First-principles data

| crystal | space group | theory | result |
|---|---|---|---|
| BaGe2P2 | P42mc, no. 105 | hybrid DFT (HSE06) | calculated lowest direct bandgap 1.29 eV; calculated SOC-corrected band gap 1.24 eV |
| Ag2HgSnSe2S2 | C2 | hybrid DFT (HSE06) | total magnetic moment per atom 0.00 Bohr magnetons per atom |
| K2NiF4-type Ba2ZrO4 | - | derived from r2SCAN, and from the RPA on the lowest face (on RPBE's orbitals, with r2SCAN's relaxation) | Griffith fracture toughness (RPA) 0.453 MPa √m |
| Cd3BeTe4 | P-43m, no. 215 | an optimally tuned hybrid with spin-orbit coupling | calculated band-gap energy 2.36 eV |